First-principles data

Q: What does MACE-MPA-0+D3(BJ) (machine-learned potential) give for cubic Ag2O (-1.6% (001) biaxial strain)?
A: The energy relative to the unstrained cell is 0.180 meV/atom and the mean in-plane stress, positive in tension is -0.102 GPa.

Q: What does PBE give for rhombohedral Sb [R-3m] (-0.75% uniaxial strain along [1-100])?
A: The energy relative to the unstrained cell is 0.358 meV/atom and the uniaxial stress, positive in tension is -0.460 GPa.

Q: What does SCAN give for willemite-II Si3N4 (-1.5% (111) biaxial strain)?
A: The energy relative to the unstrained cell is 9.426 meV/atom and the mean in-plane stress, positive in tension is -10.28 GPa.

Task: estimate the PET-OMAD-S (machine-learned potential) result for GeSi5N8 [Pm] (-0.75% biaxial strain in the (001) plane).
Answer: energy relative to the unstrained cell 1.602 meV/atom and mean in-plane stress, positive in tension -3.199 GPa

Task: estimate the PBEsol+D3(BJ) result for monoclinic ordered Na0.5Li0.5AgIn2S4 [C2, no. 5] (+4.5% (001) biaxial strain, out-of-plane dimension fixed) (remark: doubtful: it includes the strain energy of another functional's geometry).
Answer: energy relative to the unstrained cell 44.21 meV/atom

Q: What does PET-MAD-S 1.6 (machine-learned potential) give for cubic BiCl3 [Pm-3m, no. 221] (+1% (001) biaxial strain)?
A: The energy relative to the unstrained cell is 2.287 meV/atom and the mean in-plane stress, positive in tension is 0.904 GPa.

Task: estimate the SevenNet-l3i5 (machine-learned potential) result for trigonal Ti2NbMoN4 [P3m1, no. 156] (+1% axial strain in the [1-100] direction).
Answer: energy relative to the unstrained cell 1.149 meV/atom and uniaxial stress, positive in tension 3.482 GPa

Task: estimate the SevenNet-l3i5+D3(BJ) (machine-learned potential) result for monoclinic ordered CuInSe1.5S0.5 [C2, no. 5] (+1.6% strain along [010], no Poisson relaxation).
Answer: energy relative to the unstrained cell 1.454 meV/atom and uniaxial stress, positive in tension 1.218 GPa

Task: estimate the PBE+D3(BJ) result for MgBrI [P3m1] (-1.6% uniaxial strain along [11-20]).
Answer: energy relative to the unstrained cell 1.281 meV/atom and uniaxial stress, positive in tension -0.837 GPa

Q: What does PBEsol give for monoclinic ordered Mg0.2Cd0.8O [Cm, no. 8] (+2% strain along [010], no Poisson relaxation) (remark: doubtful)?
A: The energy relative to the unstrained cell is 2.602 meV/atom.

Q: What does PET-OMAD-S (machine-learned potential) give for A15 V3Ge (-3% (001) biaxial strain)?
A: The energy relative to the unstrained cell is 24.21 meV/atom and the mean in-plane stress, positive in tension is -10.31 GPa.

Task: estimate the rigid-ion Morse (force field) result for rhombohedral NiO [R-3m, no. 166] (-1.5% axial strain in the [11-20] direction).
Answer: energy relative to the unstrained cell 1.965 meV/atom and uniaxial stress, positive in tension -4.576 GPa